At the r²SCAN level, rock-salt ZnS (space group Fm-3m) (started as R-3m) shows a crystallographic density D_x of 4.985 g/cm^3, an average nearest-neighbour interatomic distance of 2.532 Å, a cell parameter a of 5.064 Å and a minimum pair distance r_min around Zn sites of 2.532 Å. Experiment gives ZnS (wurtzite, P63mc) a density of 4.1 g/cm³ (synthetic).